First-principles data

- In3AlSb4 (Pmm2): DFT-HSE06 mass density 5.319 g/cm3, average nearest-neighbor distance ⟨d$_{NN}$⟩ 2.753 angstrom, lattice constant a 4.559 angstrom, b-axis length 9.125 angstrom, length of lattice vector c 6.442 angstrom, average distance d$_{avg}$ from Sb to the 4 nearest atoms 2.793 angstrom